First-principles data

Crystal  Space group  System  Method  Remark  Specific surface energy [J/m^2]  expt.
Sc2O3  P-3m1  (0001) surface, 11.1 Å film  DFT-r2SCAN  -  0.65  -
IrPt3  P4/mmm  (110) surface, 7.9 Å film  PET-OMat-S (machine-learned potential)  -  2.05  -
CdTe  -  (110) surface, 9.3 Å film  PET-OMAD-S (machine-learned potential)  -  0.25  -
YScInN3  Imm2  (010) surface, 4.7 Å film  PET-OMat-S (machine-learned potential)  -  0.82  -
rutile TiO2  -  (110) surface, 9.9 Å film  RPBE  -  0.60  TiO2 (rutile, P42/mnm): mean surface energy = 2.2 J/m² (surface enthalpy)
CoFe  Cmmm  (010) surface, 16.1 Å film  DFT-PBE  -  2.25  -
ordered In0.5Ga0.5Sb  P3m1  (11-20) surface, 8.9 Å film  RPBE  doubtful: it includes the strain energy of another functional's geometry  0.20  -
aragonite-type PbCO3  -  (001) surface, 4.3 Å film  PET-MAD-S 1.6 (machine-learned potential)  -  0.32  -
Ba2N  R-3m  (11-20) surface, 5.9 Å film  PET-OMat-S (machine-learned potential)  -  0.26  -
CoCuSi2  Pmn21  (010) surface, 15.6 Å film  DFT-PBE  -  1.69  -
MgHg2Zn3O6  C2  (100) surface, 10.1 Å film  PET-MAD-S 1.6+D3(BJ) (machine-learned potential)  -  0.86  -
ferroelectric LiNbO3  R3c  (11-20) surface, 10.3 Å film  DFT-PBEsol  -  1.12  -
ordered NiGe0.5Si0.5  P21/m  (001) surface, 17.0 Å film  DFT-PBE  doubtful: it includes the strain energy of another functional's geometry  1.43  -
MoGeC2  P3m1  (11-20) surface, 6.4 Å film  PET-OMat-S (machine-learned potential)  -  1.71  -
MoSiC2  P3m1  (11-20) surface, 7.7 Å film  DFT (LDA)  doubtful: it includes the strain energy of another functional's geometry  2.29  -
SnPtS4  Imma  (110) surface, 7.6 Å film  DFT (LDA)  doubtful: it includes the strain energy of another functional's geometry  0.69  -